Simulation summary

Ba₃CaPb₂O₈ [P3̄m1] by DFT-HSE06 => calculated Eg 3.4 eV
IrN₂ [P2₁/c] by DFT-HSE06 => atomic volume 9 A^3/atom
CuGaO₂ [Pna2₁], -2.4% [001] uniaxial strain, lateral dimensions fixed by CAM-B3LYP => threshold energy for strong absorption (10 per micrometer) 4.531 eV, 589 nm reflectivity 9.845 %, optical constant n at 589 nm 1.915, imaginary refractive index (589 nm) 0.000, optical constant n at 193 nm 2.028, imaginary refractive index (193 nm) 0.473
Ti₄Rh₄Sb₃As [P4̄3m] by DFT-PBEsol => formation energy per atom -0.8 eV/atom
Zr₃O [P6₃22] by DFT (LDA) => D(E) averaged from about 0.2 eV below to about 0.2 eV above EF 0.751 states/eV per atom
AsGaCl₆ [R3̄] by DD-r2SCANH => calculated Eg^dir 3.576 eV
R-phase NiTi [P3̄], +2.25% shear deformation between [0001] and [11̄00] by PET-OMAD-S (machine-learned potential) => elastic strain energy 0.662 meV/atom, shear stress component 0.723 GPa
C₆H₁₂N₂O₈ [P1̄] by TASK => calculated Eg 4.4 eV